First-principles data

Crystal, Symmetry, Method, Remark, ΔH_mix relative to Au2SnSb2 (R-3m) and Au2PbSb2 (R-3m) [meV atom⁻¹]
Au4SnPbSb4, C2/m, AM05, doubtful: it includes the strain energy of another functional's geometry, 0.923